| Crystal | Symmetry | Theory | ΔHf [eV/atom] |
|---|---|---|---|
| Bi1 Na1 S2 | I41/amd | SevenNet-l3i5+D3(BJ) (machine-learned potential) | -0.87 |